Computed values

[GFN1-xTB (tight binding)] 3C-SiC (space group F-43m), +1% biaxial strain in the (111) plane, other dimensions held: lowest optical phonon at the zone centre (negative if imaginary) = 662.0 cm⁻¹
[PET-OMat-S (machine-learned potential)] tetragonal WZnAl2 (space group I-4m2), biaxially strained by -2% in the (001) plane: lowest optical phonon at the zone centre (negative if imaginary) = 137.2 cm⁻¹